compound, space group, case, method, remark, result
W2VS3Se3, Cm, -, rev-vdW-DF2, -, density of states within about 0.2 eV of the Fermi energy 0.412 states/eV per atom
TiFeAl, I4mm, -, PBEsol, -, density of states within about 0.2 eV of the Fermi energy 0.944 states/eV per atom; average electron speed at the Fermi level 1.596 10⁵ m/s; spin polarization around the Fermi energy 5.38 %; largest local spin magnetic moment μ_spin 0.509 μB
MnCo3Fe2Ni2, P-4m2, on the lattice of MnCo3Pt2Ni2, HSE06, -, density of states within about 0.2 eV of the Fermi energy 0.262 states/eV per atom; spin polarization around the Fermi energy -29.79 %; largest local spin magnetic moment μ_spin 3.981 μB
ScPd2Co, P4/mmm, -, PBEsol, -, density of states within about 0.2 eV of the Fermi energy 1.020 states/eV per atom; average electron speed at the Fermi level 2.395 10⁵ m/s; spin polarization around the Fermi energy -80.04 %; Voigt–Reuss–Hill shear modulus 70.61 GPa; Hill Young's modulus E_H 185.2 GPa; elastic stiffness c11 214.4 GPa
Ru5Ir, Amm2, at the lattice parameters of Fe5Ir, HSE06, -, density of states within about 0.2 eV of the Fermi energy 0.428 states/eV per atom
Sn3S4Te2, P3m1, -1% (0001) biaxial strain, LDA, -, density of states within about 0.2 eV of the Fermi energy 0.281 states/eV per atom
LaAgAuGa2, P4/nmm, at the lattice parameters of LaRhAuGa2, r²SCAN+rVV10, -, density of states within about 0.2 eV of the Fermi energy 0.542 states/eV per atom
CuAl2-type Mo2B, -, +3% (100) biaxial strain, LDA, -, density of states within about 0.2 eV of the Fermi energy 0.697 states/eV per atom
YGa3, Pm-3m, -, PBEsol, -, density of states within about 0.2 eV of the Fermi energy 0.403 states/eV per atom; average electron speed at the Fermi level 7.625 10⁵ m/s
IrCu4Ag, P3m1, +3% strain applied along the [11-20] axis, LDA, "doubtful: the average over energy may be far from the value at the Fermi level itself, and can even change the other way", density of states within about 0.2 eV of the Fermi energy 0.508 states/eV per atom
MgIr2Al2, Pmmn, -, r2SCAN, -, density of states within about 0.2 eV of the Fermi energy 0.272 states/eV per atom
TiRuRhTl, F-43m, on the lattice of TiRuRhAl, LDA (VWN), -, density of states within about 0.2 eV of the Fermi energy 0.158 states/eV per atom; average electron speed at the Fermi level 3.834 10⁵ m/s
BaSnBi2, Cmcm, "(100) plane strained biaxially by +3%, remaining dimensions unchanged", LDA, -, density of states within about 0.2 eV of the Fermi energy 0.477 states/eV per atom
MnSiN2, P6_3/mmc, at the lattice parameters of MnCN2, rMS-RPBEl, -, density of states within about 0.2 eV of the Fermi energy 0.319 states/eV per atom; largest local spin magnetic moment μ_spin 3.459 μB
TiBi2Sb, Cmc2_1, at the lattice parameters of HfBi2Sb, SCAN, -, density of states within about 0.2 eV of the Fermi energy 0.569 states/eV per atom
Ta2Au2C, R-3m, -, BEEF-vdW, -, density of states within about 0.2 eV of the Fermi energy 0.528 states/eV per atom
RuFeIr4, Pmmm, -, PBEsol, -, density of states within about 0.2 eV of the Fermi energy 1.026 states/eV per atom; spin polarization around the Fermi energy -1.76 %; largest local spin magnetic moment μ_spin 2.164 μB; local orbital moment on the most magnetic species 0.104 μB
LaFeSi2, Cmcm, -, HLE17, -, density of states within about 0.2 eV of the Fermi energy 0.543 states/eV per atom
Ti2W2Co2NiPt, Cmmm, +1% (001) biaxial strain, N12-SX, -, density of states within about 0.2 eV of the Fermi energy 0.580 states/eV per atom
W5Al2C3, R-3m, at 15 GPa, LDA, -, density of states within about 0.2 eV of the Fermi energy 0.622 states/eV per atom
L12 Ni3Sn, Pm-3m, "uniaxial strain ∥ [001]: +2.4%, transverse dimensions constant", LDA, "doubtful: the average over energy may be far from the value at the Fermi level itself, and can even change the other way", density of states within about 0.2 eV of the Fermi energy 0.721 states/eV per atom
cubic ZrN, -, +2.25% shear deformation between [001] and [110], optB86b-vdW, -, density of states within about 0.2 eV of the Fermi energy 0.332 states/eV per atom; average electron speed at the Fermi level 10.07 10⁵ m/s; E(ε) − E(0) 1.980 meV per atom; shear stress component 2.454 GPa
Pd2AuCuSn4, P-3m1, -, LDA (VWN), doubtful, density of states within about 0.2 eV of the Fermi energy 0.385 states/eV per atom
Zr2Au4Cd3, P-3m1, -, HSE06, -, density of states within about 0.2 eV of the Fermi energy 0.341 states/eV per atom